DFT results

compound  space group  theory  Sommerfeld constant γ [mJ/(mol K²)]
orthorhombic Mg<sub>2</sub>ScO<sub>3</sub>  #71  PBEsol with the coupling to phonons  4.01